NiO6RuSb in P-31c by r²SCAN+U (remark: without LO-TO splitting) => highest-frequency Γ mode without LO–TO splitting 695 cm-1
potassium yttrium oxide (KYO2) in R-3m by r2SCAN meta-GGA (remark: without LO-TO splitting) => highest-frequency Γ mode without LO–TO splitting 480 cm-1
C2H9NO6P2 in P-1 by r²SCAN+rVV10 (remark: has imaginary modes; without LO-TO splitting) => highest-frequency Γ mode without LO–TO splitting 3412 cm-1
CuVF6 in P-1 by r2SCAN meta-GGA (remark: without LO-TO splitting) => highest-frequency Γ mode without LO–TO splitting 637 cm-1
barium antimonide (Ba5Sb4) in Cmce by r²SCAN+rVV10 (remark: without LO-TO splitting) => highest-frequency Γ mode without LO–TO splitting 159 cm-1
MgCr4Se8 in F-43m by r2SCAN meta-GGA (remark: without LO-TO splitting) => highest-frequency Γ mode without LO–TO splitting 315 cm-1
rhombohedral GST427 by r²SCAN+rVV10 (remark: has imaginary modes; without LO-TO splitting) => highest-frequency Γ mode without LO–TO splitting 174 cm-1
yttrium copper gold oxide (Y2CuAuO4) in P-6m2 by r2SCAN meta-GGA (remark: without LO-TO splitting) => highest-frequency Γ mode without LO–TO splitting 715 cm-1
silver zirconium fluoride (AgZrF6) in P-1 by r2SCAN meta-GGA (remark: without LO-TO splitting) => highest-frequency Γ mode without LO–TO splitting 610 cm-1
MAX-phase InNZr2 by r2SCAN meta-GGA (remark: without LO-TO splitting) => highest-frequency Γ mode without LO–TO splitting 507 cm-1
CsPbBr3 in P4/mbm by r²SCAN+rVV10 (remark: has imaginary modes; without LO-TO splitting) => highest-frequency Γ mode without LO–TO splitting 158 cm-1
Ba2InPSb in P21/m by r²SCAN+rVV10 (remark: has imaginary modes; without LO-TO splitting) => highest-frequency Γ mode without LO–TO splitting 328 cm-1
AsMn2O6 in P321 by r²SCAN+U (remark: has imaginary modes; without LO-TO splitting) => highest-frequency Γ mode without LO–TO splitting 727 cm-1
H3NO6Sr2 in P-62m by r2SCAN meta-GGA (remark: without LO-TO splitting) => highest-frequency Γ mode without LO–TO splitting 3801 cm-1
manganese gallium niobium oxide (MnGaNbO6) in P42nm by r²SCAN+U (remark: without LO-TO splitting) => highest-frequency Γ mode without LO–TO splitting 827 cm-1
hexagonal trisodium phosphide in P63/mmc by r2SCAN meta-GGA (remark: without LO-TO splitting) => highest-frequency Γ mode without LO–TO splitting 241 cm-1